Simulation summary

AgInSe2 in P3m1, (0001) surface, ending in Se over In / r2SCAN+rVV10 / E_vac − E_F 4.77 eV
monoclinic LuNiO3, (010) facet, outermost layer 2 O, subsurface Lu / DFT (r2SCAN) / E_vac − E_F 5.62 eV
SrRh5As2 in Immm, (011) surface, ending in Rh over As / DFT (r2SCAN) / E_vac − E_F 4.45 eV
γ2-Mn5Al8, (02-21) facet, outermost layer Mn, subsurface 2 Al (out of 3 Al), Mn and 2 Al / DFT (r2SCAN) / E_vac − E_F 4.19 eV
TmRuB2 in Pnma, (001) facet, outermost layer Ru, subsurface Tm / DFT (r2SCAN) / E_vac − E_F 3.17 eV
YAg2Zn3 in P6/mmm, (0001) facet, outermost layer YAg2, subsurface 3 Zn / DFT (r2SCAN) / E_vac − E_F 4.46 eV
Zr6NiBi2 in P-62m, (0001) facet, outermost layer Zr3Bi2, subsurface Zr3Ni / DFT (r2SCAN) / E_vac − E_F 3.88 eV
LuNi4Au in F-43m, (110) facet, outermost layer 2 Ni, subsurface LuNi2Au / DFT (r2SCAN) / E_vac − E_F 4.12 eV